{"formula": "Cu native-oxide surrogate, Cu₂O(100) with 5.6 bridging OH per square nanometer", "case": "reaction O-H* + HfCl4 → O-HfCl3* + HCl at a full inhibitor layer of acetic acid (bound by AcOH + OH* → C2H3O2* + H2O; 5.6 per nm²), less one molecule per cell,, supercell area of 1.43 nm²", "xc": "rev-vdW-DF2//r²SCAN+rVV10", "remark": "not checked against measurements; an unconfirmed saddle", "transition-state energy relative to the separated reactants [eV]": -0.03, "reaction barrier from the adsorbed state [eV]": 1.31, "shift of the transition-state energy by the inhibitor, inhibited less uninhibited surface, each at its best site [eV]": 0.48}
{"formula": "bare Cu(111)", "case": "reaction Ru(dmbd)(CO)3 → Ru(CO)3* + dmbd* (Ru(dmbd)(CO)3 = tricarbonyl(2,3-dimethylbutadiene)ruthenium) at a full inhibitor layer of butylphosphonic acid (bound by BuPO3H2 → PC4H10O3* + ½ H2; 5.4 per nm²), 1.48 nm² cell", "xc": "optB88-vdW//r²SCAN+rVV10", "remark": "not checked against measurements; a surface atom is drawn up, over an unknown barrier; its electronic state is in doubt; the top may be a constrained point on the way into the layer", "transition-state energy relative to the separated reactants [eV]": 2.89}